- tetragonal Ga2ScY2 (P4/mbm), neutral Ga vacancy, 30-atom cell, μ_i = μ_i(pure element): HSE06 hybrid DFT (remark: doubtful: it includes the strain energy of another functional's geometry) energy of formation 2.2 eV